First-principles data

Q: What does r2SCAN+U give for RbPu3O9 (space group P-1)?
A: The nearest neighbours (Pu–O) is 1.86 Å and the nearest neighbours (Rb–O) is 3.48 Å.

Q: What does r²SCAN give for MgAu5 (space group C2/m)?
A: The nearest neighbours (Au–Au) is 2.87 Å and the nearest neighbours (Mg–Au) is 2.88 Å.

Q: What does r²SCAN give for MnAg3Au12 (space group P4/mmm)?
A: The nearest neighbours (Au–Au) is 2.87 Å, the nearest neighbours (Mn–Au) is 2.87 Å and the nearest neighbours (Ag–Au) is 2.91 Å.

Q: What does r²SCAN give for Cu4Al3 (space group R-3)?
A: The nearest neighbours (Cu–Al) is 2.51 Å and the nearest neighbours (Cu–Cu) is 2.54 Å.

Q: What does r2SCAN+U give for TiOF (space group P2/m)?
A: The nearest neighbours (Ti–F) is 1.97 Å and the nearest neighbours (Ti–O) is 2.06 Å.

Q: What does r²SCAN give for SrReO2N (space group Pmma)?
A: The nearest neighbours (Re–N) is 1.85 Å, the nearest neighbours (Re–O) is 1.99 Å and the nearest neighbours (Sr–O) is 2.58 Å.

Q: What does r2SCAN+rVV10 give for AgBi (space group P6_3/mmc)?
A: The nearest neighbours (Ag–Ag) is 2.80 Å and the nearest neighbours (Ag–Bi) is 2.98 Å.

Task: estimate the r²SCAN result for Na3LiZr2S6 (space group C2/m).
Answer: nearest neighbours (Zr–S) 2.57 Å, nearest neighbours (Li–S) 2.70 Å and nearest neighbours (Na–S) 2.78 Å